First-principles data

Crystal & Space group & Theory & Remark & Alloy formation enthalpy from the Cmmm parent compounds Mg$_3$ZnO$_4$ and Sn$_3$ZnO$_4$ [meV per atom] \\
\hline
Mg$_2$SnZnO$_4$ & Cmmm, #65 & DFT-PBEsol & doubtful: the cell and its end members may not have kept one structure & 150.5 \\